First-principles data

| Formula | Symmetry | Case | Method | Result |
|---|---|---|---|---|
| Sn2Pd | No. 225 | +3% uniaxial strain along [001], other dimensions held | revTPSS | mean density of states in a window of roughly ±0.2 eV centred on E_F 0.406 states/eV per atom; average Fermi velocity 9.421 10⁵ m/s; strain energy 4.978 meV/atom; axial stress under uniaxial loading (tensile positive) 3.246 GPa |
| ordered Ga0.5Al0.5Sb | No. 11 | - | DFT (LDA) | atomic volume 28.4 A^3/atom |